With N12, we obtain for a neutral Mn interstitial in MnAu4Al2 (I4/mmm) (28-atom cell, from the pure elements) (remark: doubtful: it includes the strain energy of another functional's geometry) a formation energy of 0.1 eV.
With DFT (LDA), we obtain for Y3Sc2InN6 (Cmmm) a hole mass (harmonic mean over directions) of 0.399 m_e.